NaCl-type calcium monoselenide, (0 0 1) surface plane, d_slab = 14.7 Å; PBEsol; ionization potential 4.77 eV
orthorhombic silver indium disulfide, (0 1 0) surface plane, d_slab = 16.3 Å; LDA; ionization potential 5.97 eV
Lu2Si2O7 (C2/m), (110) surface, 10.6 Å film; PBE; ionization potential 6.63 eV
lutetium(III) nitride (Fm-3m), (0 0 1) surface plane, d_slab = 14.1 Å; PBE; ionization potential 3.28 eV
β-Si3N4 (P63/m), (0001) surface, 7.3 Å film; LDA; ionization potential 5.91 eV
boron nitride (P-6m2), nanosheet, 1L; HSE06@PBE; ionization potential 6.64 eV
B4N3P (R-3m), nanosheet, 3L; r²SCAN+D3(BJ) (remark: doubtful); ionization potential 5.95 eV
Li2ClF (P4/mmm), (110) surface, 16.5 Å film; r²SCAN+D3(BJ); ionization potential 7.94 eV
zinc-blende SnC (F-43m), (110) surface, 3.6 Å film, hydrogen-capped; LDA; ionization potential 5.16 eV
BiSbBr6 (R3), nanosheet, 1L; PBE+D3(BJ); ionization potential 6.76 eV
WRuO4 (P-421m), (001) surface, 11.3 Å film; PBEsol; ionization potential 5.30 eV
ordered Cd0.5Zn0.5O (Pmn21), (1 0 0) surface plane, d_slab = 10.2 Å; PBE+U; ionization potential 5.98 eV